Simulation summary

BSeF in Amm2, #38 was studied in DD-r2SCANH, where its theoretical minimum vertical band gap equals 4.923 eV.
SeOF2 in Pca2_1, #29 was studied in evGW@r2SCAN, where its theoretical minimum vertical band gap equals 7.956 eV.
Sb4AlNAs4 in I-4, #82 was studied in HSE06 (remark: doubtful), where its theoretical minimum vertical band gap equals 0.559 eV.
TeS2 in R-3m, #166 (under uniaxial strain of +3.6% in the [11-20] direction) was studied in HSEsol, where its theoretical minimum vertical band gap equals 0.915 eV.